Compound	Symmetry	System	Functional	Remark	Result
H₃PO₄-aided breaking of the Si-Si bond by H2O under aqueous conditions in silicon modeled as the cluster Si(SiH₃)₂F-SiH₃	-	1 M etchant, 3 more waters treated explicitly, associative channel	PBE0-D3(BJ)/SMD//B3LYP-D4	this method missed its lab check	ΔG‡(25 °C, largest rise from reactants or any earlier minimum) 111.7 kJ mol⁻¹; log10 of the per-bond transition state theory rate in s⁻¹ at 25 °C in 1 M etchant -6.8
Ru(0001) with a quarter monolayer of atomic oxygen adsorbed at hcp hollows in a (2×2) arrangement	-	surface Ru atom (bonded to 9 Ru, and to 2 C and Co of the adsorbate; 1.0 Å below the adsorbate-free surface's top heavy atom) beside reacted dicobalt hexacarbonyl tert-butylacetylene (split into C12H9Co2O6 (on O and Ru) and H (on Ru)), surface coverage 0.57 nm⁻²	PBEsol ΔSCF on r2SCAN+rVV10 geometries	its lab check passed, but had no case like this; other products may be lower	Ru 3d5/2 BE (vs. EF, one-point calibration to experiment) 279.99 eV; XPS chemical shift of Ru 3d5/2 from the substrate component 0.00 eV
adsorbed Pt monomer on ML 1T-ZrS₂	-	-	HSE06+D3(BJ)//r2SCAN+rVV10	the same calculation in r2SCAN+rVV10 missed its lab check on metal adatoms	energy of adsorption from the free atom (negative for stable adsorption) -4.815 eV
Cl at the Ru(0001)/O-terminated α-quartz SiO₂(0001) coincidence interface	-	areal solute density 1/0.82 nm⁻², commensurate 13:4 surface cells, θ = 13.9°, ε(SiO₂) = -0.9%, -0.9%	RPBE	the same calculation in r2SCAN missed its lab check; an idealized interface, with no sites tried inside the SiO2; a lower, rearranged form isn't counted; may depend strongly on the coverage; the fracture surfaces are metastable; the bare oxygen-rich face may have a lower form	Rice-Wang change in work of separation per solute atom, solute on the Ru fracture surface (negative if embrittling) -2.87 eV
gas-phase SiH₂Cl₂ activation by RhH(PF₃)₃ through oxidative addition to yield RhH₂(SiHCl₂)(PF₃)₃	-	-	ωB97X-D3(BJ)	-	molar reaction entropy ΔrS at T = 298 K and p = 1 bar -191.5 J/(mol K); ΔZPE of reaction 6.4 kJ mol⁻¹
gas-phase protolysis MoHCp(CO)3 + HCl → MoHCl(CO)3 + CpH	-	-	r2SCAN-D4//ωB97X-D3(BJ)	the same calculation in ωB97M-V missed its lab check on activation energies	activation enthalpy ΔH‡ at 298 K for the singlet pathway from isolated reactants 124.0 kJ mol⁻¹
amorphous Ga2O3	-	O atom (bonded to 3 Ga; 2.52 Å from the defect) at an O vacancy (charge 0; the missing O was bonded to 3 Ga; nearest metals Ga at 1.6 Å, Ga at 1.8 Å, Ga at 2.1 Å, Ga at 3.1 Å and Ga at 3.3 Å)	r2SCAN	not checked against measurements; a learned potential made the glass; with the core hole its sign may differ	initial-state oxygen 1s core-electron binding energy minus its mean value in the film without defects 0.67 eV; defect-induced initial-state shift in the O 1s binding energy of the same atom 0.52 eV
gas-phase dissociative electron attachment e⁻ + ZrCl4(NCMe) → ZrCl3(NCMe) + Cl⁻	-	NCMe: acetonitrile	r2SCAN-D4//ωB97X-D3(BJ)	not checked against measurements	thermochemical threshold Eth(0 K) 0.76 eV
step SiH₃Cl* → SiH₂Cl* + H* on O-precovered CsCl-type RuSi(110) (Ru/Si termination, 13.4 O nm⁻²)	-	periodic surface cell of 0.97 square nanometres	harmonic transition-state theory on rev-vdW-DF2	this method missed its lab check on clean surfaces' barriers; the surface itself rearranges; the layer rearranges into a lower form than its reference; it may split as it lands; the layer has a lower arrangement that the search missed; counts from the reactant's rearranged layer; may include a further rebuilding of the surface; may be too fast, as any rise to the separated fragments isn't counted	log10 of the rate constant of the forward reaction in s⁻¹ at 200 °C -5.5; log10 of the rate constant of the forward reaction in s⁻¹ at 300 °C -2.6; log10 of the rate constant of the forward reaction in s⁻¹ at 400 °C -0.6
the reaction ZrHCpCl2* → ZrCpCl2* + H* on Al-terminated D023-ZrAl3(110)	-	-	harmonic transition-state theory on optB88-vdW//rev-vdW-DF2	the same calculation in rev-vdW-DF2 missed its lab check on barriers	log10 of the rate constant of the forward reaction in s⁻¹ at 200 °C 8.8; log10 of the rate constant of the forward reaction in s⁻¹ at 300 °C 9.6; log10 of the rate constant of the forward reaction in s⁻¹ at 400 °C 10.2; log10 kb (s⁻¹ per site, unit coverages) at 300 °C 10.7
Ta adatom on bare GaN(10-10)	-	-	HSE06+D3(BJ)//r2SCAN+rVV10	the same calculation in r2SCAN+rVV10 missed its lab check on metal adatoms; the adatom is metastable, as it's lower once it enters or rearranges the surface	energy of adsorption from the free atom (negative for stable adsorption) -5.899 eV
HfO₂ (polar orthorhombic, No. 29) doped with Al and Mo on 12.5% and 6.25% of the cation sites respectively	-	cell and ions relaxed to zero stress, single Hf₂₆Al₄Mo₂O₆₄ SQS cell	r2SCAN+rVV10	-	effective coordination number of Al 5.0; mean bond distance of Al to its bonded neighbours 1.920 Å; effective coordination number of Hf 6.4; mean bond distance of Hf to its bonded neighbours 2.114 Å; effective coordination number of Mo 4.8; mean bond distance of Mo to its bonded neighbours 1.864 Å
bare anatase TiO2(001)	-	etch step CF4(g) → CF3 (on 1 O and 1 Ti) + F (on 1 Ti), with the surface's Ti-O parted (CF4 breaking its C-F bond), 1.28 nm² cell	HSE06-D3(BJ)//r2SCAN+rVV10	not checked against measurements; a higher saddle may lie on the way; the saddle covers only a later part of the step; the saddle covers only part of the step; the surface is metastable, as it has a lower form	reverse activation energy 4.25 eV
amorphous-phase GeSe₂	-	one H2 molecule, single-cell bottleneck, center-to-nearest-atom distance 2.29 Å in the pristine glass, closest approach 2.49 Å between H and Se	PBE0-D3(BJ) on r2SCAN+rVV10 geometries	not checked against measurements; a learned potential made the glass	permeation activation energy EP (maximum along the most favorable pathway through the glass, measured from the free gas) 0.32 eV; bottleneck energy of the easiest diffusion path through the glass, relative to the most stable site 0.48 eV
non-crystalline In–Ga–Zn oxide with [In]:[Ga]:[Zn] = 5:1:3	-	O atom (bonded to 3 In and 1 Zn; 3.64 Å from the defect) at an O vacancy (charge +2; the missing O was bonded to 2 In and 2 Zn; nearest metals Zn at 2.4 Å, In at 2.6 Å, Zn at 2.6 Å, In at 2.7 Å and In at 3.3 Å)	r2SCAN	not checked against measurements; a learned potential made the glass; includes a lasting rearrangement of the glass; without the cell's charged background, about 0.2 eV higher per unit of positive charge; with the core hole its sign may differ	initial-state oxygen 1s core-electron binding energy minus its mean value in the film without defects 0.23 eV; defect-induced initial-state shift in the O 1s binding energy of the same atom -0.29 eV
fluorinated monoclinic HfO₂(-111) (restructured, F-bearing) after a surface uptake of 4.6 HF nm⁻²	-	reaction HF(g) → HF(surface, split or whole), in-plane supercell area: 1.31 nm2	HSE06//r2SCAN+rVV10	not checked against measurements; a rebuilt layer, which a real surface needn't reach	mean energy of reaction for building up this coverage from zero -1.12 eV; mean reaction energy between 3.1 nm⁻² and this coverage -0.96 eV
AlRu	Pm-3m	kink in the [1-11]-oriented step on the (110) surface, bulk-terminated, unreconstructed (6 5 -2) vicinal slab, kinks every 8.6 Å on 8.0 Å terraces, Al excess of 0.5 atoms per kink over bulk plus terraces, average over 10-fold-coordinated Ru (cutoff 3.09 Å)	PBEsol	-	atomic shift from the bulk-truncated position perpendicular to the vicinal plane (positive toward the vacuum) -0.04 Å; mean bond-length relaxation (d − d_bulk)/d_bulk -0.8 %; centre of the occupied d band (εd − EF) -1.89 eV
clean (010)-oriented NiSi surface (Pnma convention, b shorter than a and c)	-	I atom (bonded to Ti, and to Si of the surface) of intact adsorbed TiI4, surface coverage 0.89 nm⁻²	r2SCAN on r2SCAN+rVV10 geometries	the thin slab distorts; the surface is metastable, as it has a lower form; partly dissociated, with a bond stretched by over 18%; at best metastable, as a reacted form is lower	ground-state q_Bader(I) -0.41 e; final-state partial charge on I from Bader analysis, including the charge of the core hole -0.01 e; ΔN_Bader of the adsorbate (core-hole state minus ground state, overestimates charge transfer) 0.70
reaction Co(Me-amd)2* → Co(CH3NC(CH3)NCH2)(Me-amd)* + H* on Co/Si-terminated CoSi(100) precovered with 10.2 H per nm²	-	1.56 nm² cell, Me-amd: N,N'-dimethylacetamidinate	harmonic transition-state theory on rev-vdW-DF2	this method missed its lab check on clean surfaces' barriers; the barrier may be far too high, as the path may not begin at the reactant's lowest pose; may be too fast, as any rise to the separated fragments isn't counted	log10 of the rate constant of the forward reaction in s⁻¹ at 200 °C -5.8; log10 of the rate constant of the forward reaction in s⁻¹ at 300 °C -2.6; log10 of the rate constant of the forward reaction in s⁻¹ at 400 °C -0.3
amorphous oxide of In and Ga in the atomic ratio 1:1	-	In atom (with a share of the trapped electrons; neighbours O at 2.09, 2.13, 2.16 and 2.33 Å; nearest metal In at 3.02 Å; 4.16 Å from the defect) at interstitial H (charge -1; as a hydroxyl; nearest metals Ga at 2.3 Å, In at 2.6 Å, In at 2.7 Å, Ga at 2.7 Å and Ga at 2.7 Å)	r2SCAN	a learned potential made the glass; metals trap two of the electrons, and in HSE06 such forms are almost never as stable as charge +1; includes a lasting rearrangement of the glass	defect-induced increase in the s-electron population of the atom's sphere 0.08
regular Si-Ge bond near the interface of SiO2 on Ge(001)	-	0.2 Å into the amorphous SiO2 from interface 2, total charge 0, reaction: Si-Ge + HF → Si-F + H-Ge	RPBE	one path at one site in one model; an end point may not be fully relaxed; the path dips below its start; not checked against measurements	activation barrier in the forward direction 1.34 eV; energy difference between final and initial states, E_f − Ei -0.14 eV
LuCu2	Imma	-	RPBE + Boltzmann transport	the same calculation in r2SCAN missed its lab check	phonon-limited electrical resistivity along a at 295 K 11.6 uOhm cm; b-axis phonon-limited resistivity at 295 K 19.9 uOhm cm; phonon-limited electrical resistivity along c at 295 K 22.7 uOhm cm; orientationally averaged phonon-limited resistivity at 295 K 16.6 uOhm cm
CHNC* → CH* + CN* on the Sc/Si-terminated ScSi(010) surface (lattice parameters c < a < b)	-	-	r2SCAN+rVV10//rev-vdW-DF2	not checked against measurements	reaction energy at infinite separation of the adsorbed species -1.24 eV
intact Si–O bond near the amorphous HfO₂/amorphous SiO₂ interface	-	1.3 Å into the amorphous SiO2 from interface 1, total charge 0, reaction: among the atoms of Si-O + HCl, a step that breaks Cl-H and forms O-H and Si-Cl	HISS	one path at one site in one model; a more direct path may be much lower; more than one step, with one saddle converged; not checked against measurements	relative energy of the transition state (zero: separated neutral site and HCl gas molecule) 3.46 eV